1. Hf3ReOs3Ir9 (Fm-3m): r²SCAN K_0 316 GPa
2. LiAgZr2N2S2 (Pm): r²SCAN net magnetic moment μ 0.00 Bohr magnetons per atom
3. Al3Si4Sb3 (P1), no spin: r2SCAN+rVV10 heat of formation -0.07 eV atom⁻¹
4. FeNi2 (Cmmm), (100) face: r²SCAN E_vac − E_F 4.74 eV
5. CuCr4VS8 (F-43m): r²SCAN E_compound − E_competing phases 9 meV atom⁻¹
6. BaFe12O19 (P6_3mc): r²SCAN shear modulus G 76 GPa, elastic modulus 197 GPa; vs experiment: BaFe12O19 (P63/mmc): Young's modulus = 180 GPa (ceramic, 296 K, sintered magnet)
7. Ag2ScSbO5 (P3): r2SCAN+rVV10 cell volume per atom 13.3 Å³/atom
8. FeOF (P6_3/mmc): r2SCAN+U μ₀M (noncollinearity allowed) 0.00 T, net moment per magnetic atom from an unconstrained noncollinear calculation 0.00 μ_B